Simulation summary

[rev-vdW-DF2] Al(C₂H₅)₂(acac) on NiAl(110) terminated by both Al and Ni, acac: acetylacetonate: shortest bond from adsorbate C to surface Ni = 2.04 Å, shortest bond from adsorbate O to surface Al = 1.86 Å, shortest bond from adsorbate C to surface Al = 2.52 Å, longest Al-C bond length within the adsorbate = 1.98 Å, longest C-C bond length within the adsorbate = 1.54 Å, longest Al-O bond length within the adsorbate = 1.89 Å
[HSE06] monoclinic HfO₂ in No. 14, Sr-on-Hf substitution (SrHf), net magnetization 2 μB (q = +2), 1 μB (q = +1), metastable geometry for q = +2 (remark: the host also self-traps holes; such energies were too low in their lab check): vertical photoionization energy (hole release from charge +2) = 1.72 eV
[a mean-field microkinetic model on rev-vdW-DF2 (worse than guessing on published processes)] thermal ALD of MoSi2 on Si-terminated tetragonal MoSi2(112) from MoF6, then Si2H6, doses: 10 Pa for 2 s then 100 Pa for 10 s, with 5 s purges (remark: this model missed its lab check; some by-products' volatility is assumed; saturation is unsure, as dense layers rebuild the surface; no growth of MoSi2; that may be false, as this functional puts deposition too far uphill; not yet steady): net Mo growth per cycle (100 °C) = 0.00 atoms/nm², net Si growth per cycle (100 °C) = -0.047 atoms/nm²
[HSE06] interstitial hydrogen near the interface between amorphous Al₂O₃ and the underlying amorphous In₃GaZn₂O₈, depth of 5.8 Å in amorphous Al₂O₃ from interface 1, 1 O neighbor(s) in charge state +1, 2 Al neighbor(s) in charge state -1 (remark: one site in one model; its depth differs with its charge): net spin moment (charge state +1) = 0.00 μB, length of the H atom's shortest bond, to O (charge state +1) = 1.021 Å, intrinsic atomic orbital (IAO) charge of the H atom (charge state +1) = 0.37 e
[r2SCAN] Si-doped monoclinic ZrO₂ (P21/c) with 6.25% of cation sites doped and uncompensated O vacancies on 3.12% of O sites, no applied stress, one SQS realization with cell contents Zr₃₀Si₂O₆₂ (remark: not checked against measurements): shortest edge of the pseudocubic cell = 5.157 Å, middle edge of the pseudocubic cell = 5.185 Å, longest edge of the pseudocubic cell = 5.370 Å
[B2GP-PLYP-D3(BJ)//ωB97X-D3(BJ)] gaseous TiCl2(NH3), name: amminedichlorotitanium (remark: not checked against measurements): vertical ionization energy = 7.09 eV, adiabatic ionization energy = 6.77 eV, vertical electron affinity = 0.31 eV
[RPBE on r2SCAN+rVV10 geometries] one Pd atom on free-standing monolayer h-BN with a 21.8° tilt boundary of pentagons and heptagons, with N-N bonds (remark: not checked against measurements): barrier to pass through the sheet from where it lands (from above) = 2.75 eV, barrier to pass through the sheet from where it lands (from below) = 2.76 eV
[CCSD(T)//ωB97X-D3(BJ)] the gas-phase dissociative ionization e⁻ + SiH3(CH2tBu) → SiH2(CH2tBu) + H⁺ + 2 e⁻ (remark: not checked against measurements): thermochemical threshold energy at 0 K = 17.52 eV
[HSE06] wurtzite AlN with Gd on 33.3% of the cation sites, stress-free, one quasi-random Al32Gd16N48 cell (remark: the same calculation in r2SCAN+rVV10 missed its lab check): optical permittivity perpendicular to c = 5.14, optical permittivity along c = 5.20
[scalar-relativistic Hartree-Fock] potassium–xenon neutral-atom pair in isolation, lowest-lying state found, measured from the free-atom dissociation limit (remark: not checked against measurements): interaction energy (2 Å apart) = 10.17 eV, interaction energy (2.2 Å apart) = 5.700 eV, interaction energy (2.4 Å apart) = 3.183 eV, interaction energy (2.6 Å apart) = 1.786 eV, interaction energy (2.8 Å apart) = 1.021 eV, interaction energy (3 Å apart) = 0.606 eV
[ωB97M-V//r2SCAN+rVV10] β-Si₃N₄(0001) with surface group densities of 6.0 nm⁻² (OH) and 6.0 nm⁻² (NH), reaction O-H* + Ru(dmbd)(CO)3 → O-Ru(CO)3(dmbd·H)* (Ru(dmbd)(CO)3 = tricarbonyl(2,3-dimethylbutadiene)ruthenium), cell footprint 1.50 nm² (remark: not checked against measurements; the slab has a lower form): reaction energy (from the separated reactants to the adsorbed products) = -0.50 eV
[r2SCAN] cubic TaC in No. 225, interstitial Al (Alᵢ) diffusion (remark: not checked against measurements): migration barrier (in all three dimensions) = 2.50 eV, solution energy at the highest saddle (against bulk Al) = 10.60 eV